{"formula": "Sr16W8O39S", "sg": "P1", "xc": "DFT-r2SCAN", "net spin moment [μB/atom]": 0.00}
{"formula": "Li2CrO4", "sg": "R-3", "case": "(3-1-21) surface, no spin", "xc": "DFT-r2SCAN", "surface formation energy [J m⁻²]": 0.45}